Simulation summary

Pb/1T-PtSe₂ monolayer with one upper-face Se monovacancy (one Pb atom, no substrate), where it lands from above | r2SCAN+rVV10 | Bader charge on the Pb atom: 0.78 e | Hirshfeld spin moment of Pb: 0.14 μB | total spin moment of the cell: 2 μB | nearest-neighbour Pb–Pt distance: 2.83 Å
Pb adatom on free-standing 1L 1H-TaS₂ with one top-face S atom exchanged for O, where it lands from below | rev-vdW-DF2 | Bader charge on the Pb atom: 0.99 e | Hirshfeld spin moment of Pb: 0.00 μB | total spin moment of the cell: 0.0 μB | nearest-neighbour Pb–S distance: 2.69 Å | nearest-neighbour Pb–Ta distance: 3.46 Å